First-principles data

We ran rev-vdW-DF2 on the breakdown of the cyclopentadienyl complex Al(N(CH₃)₂)2(Cp) into Al(N(CH₃)₂)(Cp) and N(CH₃)₂ (all adsorbed) on the aluminum/scandium-terminated (111) face of Al₃Sc and found that its Al-N distance in the transition state (breaking bond) is 2.79 Å, its magnitude of the transition state's imaginary frequency (rigid slab) is 122 cm-1, its net Bader charge on the adsorbate in the transition state is -1.28 e and its zero-point correction to the forward barrier is -0.06 eV.